rocksalt barium monotelluride (Fm-3m), I on the Te site, Δμ at the growth limit of lowest defect ΔHf
functional: r2SCAN+rVV10 with HSE06 band edges
formation energy with Fermi level at valence band top (charge +1): -2.14 eV
formation energy with Fermi level at valence band top (charge 0): 0.12 eV